formula & space group & observed & theory & result \\
\hline
AlMg$_3$N$_3$ & P4/mmm, No. 123 & AlMg3N3 (hexagonal): density 2.8 g/cm³ & DFT-r2SCAN & ρ 2.844 g/cm3; average nearest-neighbor distance ⟨d$_{NN}$⟩ 1.939 Å; unit cell dimension a 3.115 Å; cell length c 8.537 Å; average distance from the Al site to its 2 nearest neighbors 1.748 Å \\
FePd$_7$ & Fm$\bar{3}$m, No. 225 & - & PBEsol+DMFT & largest persistent d-electron local moment in the paramagnet 3.157 Bohr magnetons; largest instantaneous d-shell moment m$_{inst}$ 3.244 Bohr magnetons \\